Computed values

Pca2₁ ZrO$_{2}$ with 3.12% Gd on cation sites and 1.56% F on anion sites, fully relaxed Zr$_{31}$GdO$_{63}$F supercell, one special quasi-random structure
functional: r²SCAN
remark: not checked against measurements
a-axis lattice parameter: 5.297 angstrom
b-axis lattice parameter: 5.084 angstrom
c-axis lattice constant: 5.113 angstrom

anatase polymorph of TiO$_{2}$ with substitution of 1 Ti by Sr and 2 O by F in every 16 formula units, lowest-energy arrangement identified, zero stress, space group P-4m2, ideal anatase cell setting with a ≤ b
functional: LDA
remark: not checked against measurements
cell length a: 3.745 angstrom
unit cell parameter b: 3.745 angstrom
c lattice parameter: 9.936 angstrom
formula-unit volume: 34.84 Å^3

polar orthorhombic (Pca21) Hf0.5Zr0.5O2 with Ge on 6.25% of the cation sites, (111) film at -2% biaxial strain, one quasi-random Hf15Zr15Ge2O64 cell
functional: LDA
remark: not checked against measurements
a-axis lattice parameter: 5.174 angstrom
b-axis lattice parameter: 4.937 angstrom
c-axis lattice constant: 4.968 angstrom

Zn+Hf co-substituted GaN in the zinc blende structure (cation site fractions: Zn 12.5%, Hf 12.5%), fully relaxed Ga$_{36}$Zn$_{6}$Hf$_{6}$N$_{48}$ supercell, one special quasi-random structure
functional: r²SCAN+rVV10
remark: not checked against measurements
a-axis lattice parameter: 4.556 angstrom

perovskite SrTiO3, (110) film at -1% biaxial strain, space group Cm, pseudocubic axes a ≤ b
functional: GGA-PBEsol
remark: not checked against measurements; its symmetry isn't settled
cell length a: 3.888 angstrom
unit cell parameter b: 3.888 angstrom
c lattice parameter: 3.854 angstrom
formula-unit volume: 58.24 Å^3
mean metal–anion–metal bridging angle between octahedra: 170.2 deg
maximum deviation of the cell angles from 90°: 1.0 deg

zinc blende AlN with B on 2.08% of the cation sites, stress-free, one quasi-random Al47BN48 cell
functional: r²SCAN
remark: not checked against measurements
a-axis lattice parameter: 4.355 angstrom

polar orthorhombic (Pca21) Hf0.5Zr0.5O2 with Gd on 6.25% of the cation sites and Ta on 6.25% of the cation sites, stress-free, one quasi-random Hf14Zr14Gd2Ta2O64 cell
functional: r²SCAN+rVV10
remark: not checked against measurements
a-axis lattice parameter: 5.261 angstrom
b-axis lattice parameter: 5.056 angstrom
c-axis lattice constant: 5.078 angstrom

polar orthorhombic (Pca21) ZrO$_{2}$ with Ba on 6.25% of the cation sites and compensating vacancies on 3.12% of the O sites, (111) film, 0% biaxial strain, one Zr$_{30}$Ba$_{2}$O$_{62}$ SQS
functional: r²SCAN
remark: not checked against measurements
a-axis lattice parameter: 5.332 angstrom
b-axis lattice parameter: 5.070 angstrom
c-axis lattice constant: 5.159 angstrom

vacancy-compensated Ca-doped zinc-blende Al$_{0.75}$Sc$_{0.25}$N (12.5% of cation sites substituted, 4.17% of N sites vacant), fully relaxed Al$_{30}$Sc$_{12}$Ca$_{6}$N$_{46}$ supercell, one special quasi-random structure
functional: r²SCAN
remark: not checked against measurements
a-axis lattice parameter: 4.593 angstrom

polar orthorhombic (Pca21) Hf$_{0.5}$Zr$_{0.5}$O$_{2}$ with Al on 6.25% of the cation sites and compensating vacancies on 1.56% of the O sites, (001) film, -3% biaxial strain, one Hf$_{15}$Zr$_{15}$Al$_{2}$O$_{63}$ SQS
functional: r²SCAN
remark: not checked against measurements
a-axis lattice parameter: 5.103 angstrom
b-axis lattice parameter: 4.879 angstrom
c-axis lattice constant: 5.159 angstrom

wurtzite AlN with Mg on 8.33% of the cation sites and Zr on 8.33% of the cation sites, stress-free, one quasi-random Al40Mg4Zr4N48 cell
functional: LDA
remark: not checked against measurements
a-axis lattice parameter: 3.158 angstrom
c-axis lattice constant: 4.965 angstrom

wurtzite AlN with B on 16.7% of the cation sites, with the dopants filling whole columns along c, stress-free, Al40B8N48 cell
functional: LDA
remark: not checked against measurements
a-axis lattice parameter: 3.006 angstrom
c-axis lattice constant: 4.787 angstrom

Gd-substituted GaN in the layered hexagonal phase, kept flat, with Gd at 16.7% cation-site occupancy, film constrained in plane to the (0001) net of the wurtzite phase, equibiaxial strain +3%, alloy modeled by one Ga$_{40}$Gd$_{8}$N$_{48}$ SQS
functional: r²SCAN
remark: not checked against measurements
a-axis lattice parameter: 3.397 angstrom
c-axis lattice constant: 4.923 angstrom

anatase TiO$_{2}$:In,Ta (2 In and 2 Ta at Ti sites, 8-formula-unit cell), lowest-energy arrangement identified, zero stress, space group P-1, ideal anatase cell setting with a ≤ b
functional: GGA-PBEsol
remark: not checked against measurements
cell length a: 3.861 angstrom
unit cell parameter b: 3.868 angstrom
c lattice parameter: 10.099 angstrom
formula-unit volume: 37.71 Å^3
maximum deviation of the cell angles from 90°: 0.5 deg

Ce-substituted Pca2₁ Hf$_{0.5}$Zr$_{0.5}$O$_{2}$, 6.25% of cation sites, (111) film, -2% biaxial strain, one Hf$_{15}$Zr$_{15}$Ce$_{2}$O$_{64}$ SQS
functional: LDA
remark: not checked against measurements
a-axis lattice parameter: 5.162 angstrom
b-axis lattice parameter: 4.997 angstrom
c-axis lattice constant: 5.019 angstrom

perovskite SrHfO3 with 1 Ga for Hf and 1 Nb for Hf in 8 formula units, lowest arrangement found, stress-free, space group P-1, pseudocubic axes a ≤ b ≤ c
functional: r²SCAN+rVV10
remark: not checked against measurements
cell length a: 4.040 angstrom
unit cell parameter b: 4.042 angstrom
c lattice parameter: 4.048 angstrom
formula-unit volume: 66.10 Å^3
mean metal–anion–metal bridging angle between octahedra: 160.3 deg
maximum deviation of the cell angles from 90°: 0.1 deg

In-substituted GaN in the layered hexagonal phase, kept flat, with In at 4.17% cation-site occupancy, fully relaxed Ga$_{46}$In$_{2}$N$_{48}$ supercell, one special quasi-random structure
functional: r²SCAN
remark: not checked against measurements
a-axis lattice parameter: 3.318 angstrom
c-axis lattice constant: 4.772 angstrom

calcium-doped wurtzite Zn$_{0.67}$Mg$_{0.33}$O (4.17% of cation sites), fully relaxed Zn$_{30}$Mg$_{16}$Ca$_{2}$O$_{48}$ supercell, one special quasi-random structure
functional: GGA-PBEsol
remark: not checked against measurements
a-axis lattice parameter: 3.268 angstrom
c-axis lattice constant: 5.182 angstrom

4-formula-unit perovskite SrTiO$_{3}$ cell containing 1 In and 1 Ta in place of Ti atoms, minimum-energy configuration among those sampled, fully optimized, P1 symmetry, a ≤ b ≤ c in pseudocubic notation
functional: LDA
remark: not checked against measurements
cell length a: 3.918 angstrom
unit cell parameter b: 3.931 angstrom
c lattice parameter: 3.957 angstrom
formula-unit volume: 60.95 Å^3
mean metal–anion–metal bridging angle between octahedra: 163.7 deg
maximum deviation of the cell angles from 90°: 0.3 deg

zinc blende GaN doped with 4.17% Gd on the cation sites, fully relaxed Ga$_{46}$Gd$_{2}$N$_{48}$ supercell, one special quasi-random structure
functional: LDA
remark: not checked against measurements
a-axis lattice parameter: 4.489 angstrom

zinc blende AlN with Be on 12.5% of the cation sites and Si on 12.5% of the cation sites, stress-free, one quasi-random Al36Be6Si6N48 cell
functional: LDA
remark: not checked against measurements
a-axis lattice parameter: 4.271 angstrom

Gd-substituted AlN in the layered hexagonal phase, kept flat, with Gd at 33.3% cation-site occupancy, film constrained in plane to the (0001) net of the wurtzite phase, equibiaxial strain +3%, alloy modeled by one Al$_{32}$Gd$_{16}$N$_{48}$ SQS
functional: r²SCAN
remark: not checked against measurements
a-axis lattice parameter: 3.457 angstrom
c-axis lattice constant: 4.853 angstrom

rocksalt-structured MgO, biaxially strained (111) film, ε = -2%, space group R-3m, pseudo-cubic frame with a ≤ b ≤ c
functional: LDA
remark: not checked against measurements
cell length a: 4.117 angstrom
unit cell parameter b: 4.117 angstrom
c lattice parameter: 4.117 angstrom
formula-unit volume: 17.44 Å^3
maximum deviation of the cell angles from 90°: 1.1 deg

ZrO$_{2}$, polar orthorhombic Pca21 structure, O sublattice 3.12% vacant with no charge compensation, (111)-oriented film, +2% biaxial strain, Zr$_{32}$O$_{62}$ supercell
functional: r²SCAN
remark: not checked against measurements
a-axis lattice parameter: 5.329 angstrom
b-axis lattice parameter: 5.114 angstrom
c-axis lattice constant: 5.114 angstrom